Computed values

When Cd on Ga's site next to Mg on Ga's site in wurtzite GaN (P63mc) (charge 0, spin 1, about Cs symmetry, nucleus: Ga with 4 N at 1.93 to 1.96 Å, 5.2 Å from the atom with the most spin) is calculated with PBEsol on HSE06 geometries (remark: the isotropic part lacks core polarization), the isotropic hf interaction constant a of ⁶⁹Ga is -21.3 MHz and the dipolar hyperfine coupling T(⁶⁹Ga) (A∥ = A_iso + 2T) is 1.17 MHz. When an O atom (neighbours Ga at 1.88 Å (which has 4 O), Zn at 2.14 Å (4 O), In at 2.14 Å (5 O), In at 2.18 Å (6 O); 2.6 Å from the defect) at an O vacancy (charge 0; the missing O was bonded to 2 In and 2 Zn; nearest metals Zn at 1.4 Å, Zn at 1.5 Å, In at 2.4 Å, In at 2.6 Å and Zn at 3.6 Å) in amorphous phase of In-Ga-Zn-O with 3:1:1 cation stoichiometry (spectrum broadened by 1 eV, photon energies calibrated using the experimental ZnO peak) is calculated with r2SCAN with half a core hole (remark: such values missed their lab check; a learned potential made the glass), the leading-edge position of the O K-edge XAS at σ_abs = 0.25 Mb is 531.97 eV, the centre of gravity of the oxygen K-edge X-ray absorption spectrum over 528–548 eV is 538.56 eV, the O K-edge NEXAFS peak position (1st of 2) is 535.2 eV and the O K-edge absorption peak energy (2nd of 2 peaks) is 538.3 eV. When an In atom (bonded to 6 O at 2.08 to 2.23 Å) in a-In-Ga-O (cation ratio In:Ga = 1:5) (pristine structure from quench run 4) is calculated with r2SCAN with semicore states (remark: such values missed their lab check, which had only other elements; a learned potential made the glass), the indium-115 quadrupolar coupling C_Q is 158 MHz. We ran HSE06 ΔSCF on r2SCAN+rVV10 geometries on a Ga atom (in C2H6Ga; bonded to 2 C, and to Ge of the surface) of reacted GaMe3 (split into C2H6Ga (on Ge) and CH3 (on Ge)) on Ge(100)-(2×1), with one H on each dimer atom (coverage 0.78 per nm²) (remark: not checked against measurements; other products may be lower) and found that its ΔBE(Ga 2p3/2) relative to Ga bonded to 3 C in GaMe3(g) is -1.23 eV. When the reaction AlBrCl* → AlCl* + Br* on Al-terminated D023-ZrAl₃(110) is calculated with rev-vdW-DF2 (remark: this method missed its lab check), the Ea from the adsorbed reactant is 0.20 eV. When an H atom (neighbours Zn at 1.64 Å (which has 3 O), In at 1.95 Å (5 O); nearest O at 2.35 and 2.77 Å) at an O vacancy with one H 2.6 Å away (charge -1; as H on metal; the missing O was bonded to 3 In and 1 Zn; the metals nearest to the vacant site are Ga at 1.7 Å, In at 1.7 Å, In at 2.5 Å, In at 2.9 Å and Zn at 3.2 Å) in amorphous phase of In-Ga-Zn-O with 4:1:1 cation stoichiometry is calculated with HSE06 on r2SCAN geometries (remark: such values missed their lab check, which had only other elements; a learned potential made the glass; metals trap two of the electrons, and in HSE06 such forms are almost never as stable as charge +1), the ²H quadrupole coupling C_Q (eQV_zz/h) is 0.070 MHz and the η (EFG) is 0.18. We ran r2SCAN+rVV10 on one Kr atom in hydrogenated amorphous silicon, with 10% H (modelled as H12Si108) (at one cell's lowest site, centred 2.32 Å from the nearest atom of the undisturbed glass, closest contact Kr to H 2.53 Å) (remark: not checked against measurements; a learned potential made the glass) and found that its solution energy (relative to the free gas, negative if bound) is 0.19 eV and its vibrational zero-point contribution to the solution energy E_sol is 0.01 eV. We ran HSE06 on r2SCAN+rVV10 geometries on HfO₂:Ba (6.25 cat%) in the monoclinic P21/c phase with compensating V_O on 3.12% of sites (epitaxially strained to the (001) plane of the polar phase at 0% biaxial strain, in its own lowest-energy orientation, single Hf₃₀Ba₂O₆₂ SQS) (remark: not checked against measurements) and found that its total energy difference with respect to the Pca2_1 ferroelectric film is 2.6 meV per formula unit. We ran HSE06 on r2SCAN geometries on an O atom (bonded to 4 Zn; 3.68 Å from the defect) at interstitial H (charge -1; as H on metal; nearest metals Zn at 1.7 Å, Zn at 1.8 Å, Zn at 2.2 Å, Zn at 2.7 Å and Zn at 2.7 Å) in amorphous In-Zn oxide (In:Zn = 1:5) (remark: such values missed their lab check; a learned potential made the glass; usually not the lowest form at this charge; the sign means little, as η is near 1) and found that its ¹⁷O NMR quadrupolar coupling parameter C_Q is -2.25 MHz. We ran r2SCAN on a Zn atom (bonded to 4 O; 3.66 Å from the defect) at interstitial H (charge -1; as H on metal; nearest metals Ga at 1.7 Å, Zn at 1.9 Å, Zn at 2.6 Å, Ga at 3.1 Å and Ga at 3.3 Å) in amorphous phase of In-Ga-Zn-O with 1:4:1 cation stoichiometry (remark: such values missed their lab check; a learned potential made the glass; usually not the lowest form at this charge) and found that its electric quadrupole interaction constant C_Q(⁶⁷Zn) is 21.3 MHz and its η (EFG) is 0.86. When the aqueous conversion of [Zr(C2H4NO2)2(OH)3]⁻ (pentagonal bipyramidal, singlet, ligand bound by 2 amine N and 2 carboxyl O) to [Zr(C2H4NO2)2(OH)3(H2O)]⁻ (dodecahedral, singlet, ligand bound by 2 amine N and 2 carboxyl O) (balanced by liquid water; ligand, in any protonation state: glycinate) is calculated with r2SCAN-D4/SMD//B3LYP-D4 with no outer waters (remark: not checked against measurements), the ΔG° at 25 °C is 28.4 kJ mol⁻¹. When a C atom (in C2H5O; bonded to 2 H, O and C) of the adsorbed product of the step OH* + EtOH → OEt* + H2O on hydroxylated bixbyite In2O3(111), with 3.4 bridging OH per nm² (coverage 0.56 per nm²) is calculated with r2SCAN ΔSCF on r2SCAN+rVV10 geometries (remark: the product may have lower forms), the C 1s binding energy (referenced to the vacuum level of the adsorbate-free surface, calibrated to one measured line) is 290.51 eV. When Sc_{Hf}–Sc_{Hf} in ordered Hf₀.₅Zr₀.₅O₂ (No. 7) (polar orthorhombic phase, Hf and Zr in alternate (001) planes, charge -1, spin 1/2, about C1 symmetry, nucleus: Sc with 7 O at 2.06 to 2.30 Å, part of the defect, 2.25 Å from the atom with the most spin) is calculated with HSE06 (remark: this charge is never the stable one), the atomic spin population (Voronoi partitioning) is -0.010 electrons, the local s-channel spin population (PAW-sphere projection) is -0.001 electrons, the site-projected net spin of p character (PAW sphere) is -0.002 electrons and the atomic d spin population ρd (PAW sphere) is -0.010 electrons. When Ga diffusion by exchange with a vacancy in platinum dialuminide (No. 225) (occupying the Al lattice site, associated with a missing Al atom) is calculated with PBEsol on r2SCAN geometries (remark: not checked against measurements), the impurity–vacancy binding energy (positive if attractive) is 0.07 eV. When a C atom (in C6H16NSi; bonded to 3 H and C; one of 4 alike) of reacted SiH3(NiPr2) (split into C6H16FNSi (with F from the slab, with no bond to the surface) and H (on Si)) on dimerized Si(100) (2×1) with a monolayer of F, one on each dimer atom (surface coverage 0.85 nm⁻²) is calculated with r2SCAN on r2SCAN+rVV10 geometries (remark: other products may be lower), the atoms-in-molecules (AIM) charge on C in the ground state is 0.05 e, the Bader charge on core-ionised C, counting the hole's positive charge is -1.13 e, the change in adsorbate Bader electron population from the ground state to the core-hole state (overestimates electron transfer) is 0.06 and the initial-state C 1s CLS range over like atoms (max − min) is 0.11 eV. When Sr_{Ga} in β-gallia (charge +2, spin 3/2, on the Ga site with 6 O at a mean 2.00 Å, about Cs symmetry, nucleus: Ga with 4 O at 1.81 to 1.88 Å, 1.88 Å from the atom with the most spin, mean of 2 alike) is calculated with DD-PBE0 on HSE06 geometries (remark: a lower, rearranged state exists; a state with opposed spins is lower; the ground state is unsure), the ⁶⁹Ga nuclear quadrupole coupling eQV_zz/h is 23.0 MHz and the atomic spin population (Voronoi partitioning) is -0.004 electrons.